monoclinic BaAgCrTe₃ in P2₁/m / r²SCAN+rVV10 / largest single-site spin moment (m_max) 3.384 μ_B
La2FeAlO6 in I4/m, (100) surface, 10.8 Å film / WC (remark: not the ground state) / largest single-site spin moment (m_max) 3.999 μ_B
Y6CoI10 in P-1 / r²SCAN+rVV10 / largest single-site spin moment (m_max) 0.489 μ_B
tetragonal TiVZn₄ in P4/mmm, (110) slab, 3.8 Å slab / PBEsol+SOC / largest single-site spin moment (m_max) 0.764 μ_B / maximum absolute site-resolved orbital moment m_orb 0.010 μ_B
hexagonal CmCl₃ in P6₃/m / r²SCAN+SOC / largest single-site spin moment (m_max) 6.553 μ_B / maximum absolute site-resolved orbital moment m_orb 0.194 μ_B
monoclinic Ni₂P₂O₇ in C2/m, (110) slab, 5.0 Å slab / HSE06 (remark: not the ground state) / largest single-site spin moment (m_max) 1.756 μ_B
trigonal Ba₃Ti₂MnO₉ in P3̄m1 / r2SCAN / largest single-site spin moment (m_max) 2.628 μ_B
monoclinic MoInO₄ in P2₁/c / PBEsol / largest single-site spin moment (m_max) 0.564 μ_B
monoclinic K₂VBr₆ in C2/m / r²SCAN+D3(BJ)-ATM / largest single-site spin moment (m_max) 1.087 μ_B
palmierite-type Sr₃V₂O₈, Al at the vanadium position (Al_{V}), 12.5% Al-doped / r²SCAN+D3(BJ)-ATM (remark: doubtful: the cell's symmetry or starting geometry may have kept it from a lower structure) / largest single-site spin moment (m_max) 0.417 μ_B
tetragonal H₆AsNO₄ in I4̄2d, S at the N position (S_{N}), 1 of 4 replaced / AM05 (remark: doubtful: the cell's symmetry or starting geometry may have kept it from a lower structure) / largest single-site spin moment (m_max) 0.196 μ_B
trigonal Ba₃ZrFe₂O₉ in P3̄m1, K at the Ba position (K_{Ba}) (site 2 of 2), 1 of 9 replaced / PBEsol (remark: doubtful: the cells may differ in a second way, such as a distortion that only some of them made, so their differences needn't come from the stated change) / largest single-site spin moment (m_max) 2.956 μ_B